Computed values

* PaGe3 (Pm-3m): r2SCAN Ge 4p orbital occupancy per atom 2.3, Ge 4p-band center vs. EF (occupied states) -3.14 eV
* SrLa2O4 (Fd-3m): r2SCAN bandgap pressure coefficient αP 45.2 meV/GPa, theoretical V(dE_g/dV) -4.28 eV, theoretical V(∂Eg^dir/∂V) -4.28 eV, bulk modulus of elasticity 94.7 GPa
* Pd12Mg3Te (P4/mmm): r2SCAN intraband plasma frequency 3.46 eV, root mean square (RMS) electron velocity on the Fermi surface 2.75 ×10⁵ m/s, ρ0 × λ 14.1 ×10⁻¹⁶ Ω m², lowest plasma frequency ωp 3.13 eV, largest principal plasma frequency 3.62 eV, resistivity–mean free path product along the best axis 12.6 ×10⁻¹⁶ Ω m²
* C12H14N2O3 (P-1): r2SCAN+rVV10 C24 -0.7 GPa, C25 3.5 GPa, C26 1.4 GPa, C34 -0.2 GPa, C35 1.4 GPa, C36 -1.3 GPa
* TmMnGe (Pnma): r2SCAN (remark: metallic, and in good metals electrons carry most of the heat) Pugh's ductility index (B/G) 1.41, vl 4.43 km/s, shear wave velocity 2.68 km/s, Debye velocity 2.96 km/s, Debye temperature θD 329 K, minimum lattice thermal conductivity 0.76 W/mK
* Cu2ScYAs4 (P4mm): r2SCAN ε″ (interband, 3 eV) 15, ε″ (interband, 5 eV) 8.6
* Cs3KCd2Br8 (P-3m1): r2SCAN + spin-orbit coupling magnitude of the valence-band spin splitting 0.00 meV, valence-band spin-splitting coefficient α 0.00 eV Å, CB spin splitting 0.00 meV, conduction-band spin-splitting constant α 0.00 eV Å
* Ir2Ni6Mn (P-1): r2SCAN C45 -27.9 GPa, C46 -5.2 GPa, C56 11.0 GPa
* Pd8W (I4/mmm): r2SCAN Pd–Pd nearest-neighbor distance 2.67 Å, first-neighbor distance r(W–Pd) 2.70 Å
* AgMg8 (I4/mmm): r2SCAN ε″ (interband, 0.5 eV) 48, ε″ (interband, 0.75 eV) 67, ε″ (interband, 1 eV) 62, ε″ (interband, 1.25 eV) 41, ε″ (interband, 1.5 eV) 33, ε″ (interband, 2 eV) 10
* CaLaGa3O7 (P21): HSE06 theoretical energy gap 5.02 eV
* Ni3Ca (R-3m): r2SCAN Ni 3d orbital occupancy per atom 8.9, Ni 3d-band center vs. EF (occupied states) -1.81 eV
* Al4MnY (Pmma): r2SCAN d ln M/d ln V 1.73, bulk modulus of elasticity 89.0 GPa
* AuIn2 (Fm-3m): r2SCAN average atomic basin volume of gold from Bader analysis 26.5 Å^3, average atomic basin volume of indium from Bader analysis 22.2 Å^3
* VTiTlO6 (P4_2nm): r2SCAN principal EFG component Vzz at the V site -2.67 ×10²¹ V/m², EFG asymmetry parameter η at the V site 0.66, V quadrupolar coupling constant CQ (absolute value) 3.36 MHz, highest zero-field quadrupole resonance frequency of the V nuclei 0.687 MHz
* Pt6NiFe (P4/mmm): r2SCAN optical absorption per unit volume of a small spherical particle in water between 400 and 700 nm 10 μm²/μm³, optical absorption per unit volume of a small spherical particle in water between 700 and 1350 nm 2.8 μm²/μm³
* LaZnAl6 (P4/mmm): r2SCAN ΔEf -0.22 eV atom⁻¹
* Ce2Re2Si2C (C2/m): r2SCAN ΔEf -0.62 eV atom⁻¹
* Na2PtH6 (Fm-3m): r2SCAN principal EFG component Vzz at the Na site 0.00 ×10²¹ V/m², principal EFG component Vzz at the Pt site 0.00 ×10²¹ V/m², principal EFG component Vzz at the H site 1.26 ×10²¹ V/m², EFG asymmetry parameter η at the H site 0.00, H quadrupolar coupling constant CQ (absolute value) 0.087 MHz, highest zero-field quadrupole resonance frequency of the H nuclei 0.065 MHz
* Sr2In3Sn3 (Pmmm): r2SCAN ΔEf -0.39 eV atom⁻¹
* CuK2As (Cmcm): r2SCAN+rVV10 C11 52.9 GPa, C12 11.7 GPa, C13 8.0 GPa, C22 48.9 GPa, C23 25.5 GPa, C33 39.1 GPa
* W5Nb5Ta2 (C2/m): r2SCAN intraband plasma frequency 6.26 eV, root mean square (RMS) electron velocity on the Fermi surface 5.67 ×10⁵ m/s, ρ0 × λ 7.80 ×10⁻¹⁶ Ω m², lowest plasma frequency ωp 5.62 eV, largest principal plasma frequency 7.31 eV, resistivity–mean free path product along the best axis 5.72 ×10⁻¹⁶ Ω m²
* Sn2ScCuS5 (Cmc2_1): r2SCAN G-modulus 26.6 GPa, modulus of elasticity 68.1 GPa, Poisson's ratio σ 0.28, ρ 4.18 g/cm3, bulk modulus of elasticity 50.4 GPa, universal elastic anisotropy index 0.38
* Au4Cu5Pd (P4/mmm): r2SCAN Pd 4d PDOS at EF (states/eV/Pd atom) 0.21, Cu 3d PDOS at EF (states/eV/Cu atom) 0.10, Au 5d PDOS at EF (states/eV/Au atom) 0.082
* Al2BaTe4 (Cccm): r2SCAN+rVV10 electron density-of-states effective mass 0.33 m_e, effective density of states in the conduction band at room temperature 4.8e+18 per cm³, E_CB2 − E_CB1 1.01 eV, hole effective mass mh* 0.84 m_e, mh* (DOS) 2.4 m_e, valence band effective density of states Nv at room temperature 9.5e+19 per cm³
* AlZn2CuSc4 (R-3m): r2SCAN Sc 3d orbital occupancy per atom 2.0, Sc 3d-band center vs. EF (occupied states) -1.68 eV, Cu 3d orbital occupancy per atom 9.7, Cu 3d-band center vs. EF (occupied states) -3.29 eV, Zn 3d orbital occupancy per atom 9.9, Zn 3d-band center vs. EF (occupied states) -7.30 eV
* Mg3Ni (P42/mnm): r2SCAN Ni 3d orbital occupancy per atom 9.1, Ni 3d-band center vs. EF (occupied states) -1.72 eV
* Mn9Ta2Zr (R-3m): r2SCAN principal EFG component Vzz at the Zr site -2.70 ×10²¹ V/m², EFG asymmetry parameter η at the Zr site 0.15, Zr quadrupolar coupling constant CQ (absolute value) 11.5 MHz, highest zero-field quadrupole resonance frequency of the Zr nuclei 3.44 MHz, principal EFG component Vzz at the Ta site -3.20 ×10²¹ V/m², EFG asymmetry parameter η at the Ta site 0.96
* BaMnO2Se (Cmcm): r2SCAN bulk elastic modulus 53 GPa
* PaBaCsO4 (I4mm): r2SCAN shifted to the HSE06 gap no(589 nm) 1.89, nc(589 nm) 1.97
* Mn3Ni (Fm-3m): r2SCAN ε″ (interband, 3 eV) 20, ε″ (interband, 5 eV) 7.0
* GaSc (I4_1/amd): r2SCAN Ga–Ga nearest-neighbor distance 2.56 Å, first-neighbor distance r(Sc–Ga) 2.86 Å